| formula | symmetry | theory | result |
|---|---|---|---|
| RhMgNa<sub>2</sub>F<sub>8</sub> | Cmmm | r2SCAN shifted to the HSE06 gap | n (E ∥ a, λ = 589 nm) 1.59; refractive index at 589 nm for light polarized along b 1.51; n (E ∥ c, λ = 589 nm) 1.59 |
| MoO3 | P-1 | r2SCAN meta-GGA | band gap pressure coefficient 112 meV/GPa; calculated band-gap deformation potential dE_g/d ln V -3.16 eV; calculated dE_g^dir/d ln V -3.16 eV; B 28.1 GPa |
| RbPHS3 | C2/m | r2SCAN with spin–orbit coupling | hole-band spin splitting 0.00 meV; valence-band spin-splitting constant 0.00 eV Å; CB spin splitting 0.00 meV; coefficient α of the linear-in-k spin splitting in the conduction band 0.00 eV Å |
| PbLiCsBr<sub>4</sub> | P2<sub>1</sub>/m | r2SCAN+rVV10 | electron effective mass m* 1.70 m0 |
| In<sub>5</sub>Ag<sub>5</sub>Ba<sub>2</sub> | Amm2 | r2SCAN meta-GGA | mean Bader effective charge Q<sub>B</sub> of Ba 1.29 e; mean Bader effective charge Q<sub>B</sub> of Ag -0.50 e; mean Bader effective charge Q<sub>B</sub> of In -0.01 e |
| Zn<sub>4</sub>Ag<sub>3</sub>Sc | P4/mmm | r2SCAN meta-GGA | partial DOS of Sc 3d states at E<sub>F</sub> per eV and Sc atom 1.26; partial DOS of Ag 4d states at E<sub>F</sub> per eV and Ag atom 0.045; partial DOS of Zn 3d states at E<sub>F</sub> per eV and Zn atom 0.007 |
| Sn<sub>2</sub>CuPd<sub>4</sub>Ca | R-3m | r2SCAN meta-GGA | Drude plasma energy ħΩ_p 5.89 eV; root-mean-square Fermi velocity 7.76 ×10⁵ m/s; ρ<sub>0λ</sub> product 11.4 ×10⁻¹⁶ Ω m²; lowest free-carrier plasma energy 4.66 eV; ω<sub>p</sub>,max 6.41 eV; product of bulk resistivity and mean free path (ρ<sub>0λ</sub>) along the optimal axis 9.83 ×10⁻¹⁶ Ω m² |
| C14H22Cd2N6O12 | P-1 | r2SCAN+rVV10 shifted to the HSE06 gap | photon energy at which the direct absorption coefficient reaches 1 μm⁻¹ 5.79 eV; calculated energy difference ΔE (absorption onset minus band gap) 1.13 eV; photon energy at which the direct absorption coefficient reaches 10 μm⁻¹ 6.08 eV; direct optical absorption coefficient α at λ = 589 nm 0.00 per μm; η<sub>max</sub> of an ideal 0.5 μm thick solar cell (direct transitions only) 0.0 % |
| Sn<sub>3</sub>IrNb<sub>12</sub> | Pmmm | r2SCAN meta-GGA | density of states at the Fermi level with spin-orbit coupling 0.84 per eV per atom |
| AlY<sub>7</sub> | Fm-3m | r2SCAN meta-GGA | elastic stiffness constant C<sub>11</sub> 59.6 GPa; elastic stiffness constant C<sub>12</sub> 33.9 GPa; elastic stiffness constant C<sub>44</sub> 37.8 GPa |
| Mn2Se3 | R-3m | r2SCAN+rVV10 | Drude plasma energy ħΩ_p 2.86 eV; root-mean-square Fermi velocity 5.35 ×10⁵ m/s; ρ<sub>0λ</sub> product 34.0 ×10⁻¹⁶ Ω m²; lowest free-carrier plasma energy 2.03 eV; ω<sub>p</sub>,max 3.20 eV; product of bulk resistivity and mean free path (ρ<sub>0λ</sub>) along the optimal axis 28.3 ×10⁻¹⁶ Ω m² |
| AgSnTe3 | C2/m | r2SCAN+rVV10 | distance between the nearest silver and tellurium atoms 2.79 Å; distance between the nearest tin and tellurium atoms 2.80 Å; NN Te–Te separation 2.80 Å |